Computed values

compound & case & functional & remark & Arrhenius E_a for molecular desorption at 250 °C [eV] & log10 of the rate coefficient for molecular desorption in s⁻¹ at 150 °C & log10 of the rate coefficient for molecular desorption in s⁻¹ at 250 °C & log10 of the rate coefficient for molecular desorption in s⁻¹ at 350 °C \\
\hline
amorphous SiO2 with 4.1 OH per nm² & RuO4 adsorbed on a full inhibitor layer of butylphosphonic acid (bound by BuPO3H2 + OH* → PC4H10O3* + H2O; 3.4 per nm²), 1.45 nm² cell & transition-state theory on HSE06-D3(BJ)//r²SCAN+rVV10 & not checked against measurements; one patch of a glass that a learned potential made; the slab has a lower form; with estimated vibrations & 0.47 & 9.7 & 10.8 & 11.5 \\